{"compound": "AlAuS2", "space_group": "P3m1, #156", "method": "PET-OMat-S (machine-learned potential)", "highest zone-centre vibration of the computed cell [cm⁻¹]": 434.4}